| formula | case | functional | remark | stable charge across the gap of amorphous In3GaZn2O8 [e] |
|---|---|---|---|---|
| oxygen vacancy (V_O) close to the interface between amorphous HfO2 and amorphous In3GaZn2O8 | at a depth of 5.0 Å in amorphous In3GaZn2O8 from interface 1, with 3 Ga and 1 Zn nearest neighbors | r2SCAN meta-GGA | one site in one model; shallow levels aren't counted; the defect moves or rebonds away from this site; a lower structure may be missing | 2 |
| near-interfacial V_O defect with one H atom added, a-Al2O3 on a-In3GaZn2O8 | 1.3 Å deep in a-Al2O3, measured from interface 1 | HSE06 hybrid DFT | one site in one model; shallow levels aren't counted; the passivant doesn't stay bonded at the defect; includes a wider rearrangement of the stack; its depth differs with its charge | 3 |